Compound  Symmetry  Method  Remark  Energy of formation [eV per atom]
rhombohedral LiVC2O6  R-3, no. 148  DFT-HSE06  -  -1.95
monoclinic HfTiS2Se2  Cm, no. 8  r²SCAN+rVV10  -  -1.57
monoclinic HfTiTe4  P2/m, no. 10  r²SCAN+rVV10  doubtful: it includes the strain energy of another functional's geometry  -0.89
orthorhombic Ti3MoMn4  Fmmm, no. 69  DFT-PBEsol  -  -0.28
rhombohedral In2Ga5PSb6  R3m, no. 160  PET-OMAD-S (machine-learned potential)  -  -0.09
trigonal Mo3CoNi2Si3  P3m1, no. 156  MS-B86bl  doubtful: it includes the strain energy of another functional's geometry  0.07
Co6NiTa2V2  P3m1  DFT-PBEsol  -  -0.11
TaNi3Ge2  P63/mmc  DFT (LDA)  doubtful: it includes the strain energy of another functional's geometry  -0.39
La2Pt3ZnSn4  P-4m2  DFT-PBEsol  -  -0.84
orthorhombic PtSeO4  Cmcm, no. 63  DFT (LDA)  -  -0.85
Hf3SSe5  P31m  rev-vdW-DF2  -  -1.41
orthorhombic Ga3AlNSb3  Pmm2, no. 25  PET-OMat-S (machine-learned potential)  -  0.00
PbHg2BeTe4  R3m  PET-OMAD-S+D3(BJ) (machine-learned potential)  -  -0.02
tetragonal Y4ScSb5  I4/m, no. 87  DFT-HSE06  doubtful: it includes the strain energy of another functional's geometry  -1.33
monoclinic BiSeCl  P21/m, no. 11  rev-vdW-DF2  -  -0.72
Co4NiAl3  P4mm  DFT-r2SCAN  -  -0.28
tetragonal Ca2MnO4  I4/mmm, no. 139  DFT-HSE06  not the ground state  -2.51
tetragonal Ti6CoAu  I4/mmm, no. 139  SevenNet-l3i5 (machine-learned potential)  doubtful: it relaxed to a cell whose proportions differ from the given one's by over 8%  -0.23
monoclinic HfSi4C4Sn  Cm, no. 8  WC  doubtful: it includes the strain energy of another functional's geometry  0.18
monoclinic Sr4CoNi3Ga8  Cm, no. 8  SevenNet-l3i5 (machine-learned potential)  -  -0.45
orthorhombic Fe5Ni6Al  Immm, no. 71  TM  doubtful: it includes the strain energy of another functional's geometry  -0.15
trigonal NbRe2S4Se2  P3m1, no. 156  PET-OMat-S (machine-learned potential)  doubtful: it includes the strain energy of another functional's geometry  -0.43
tetragonal Zr2WAu  P4/mmm, no. 123  DFT-PBEsol  -  -0.27
TiSi3NbC5  P3m1  MACE-MPA-0 (machine-learned potential)  -  -0.14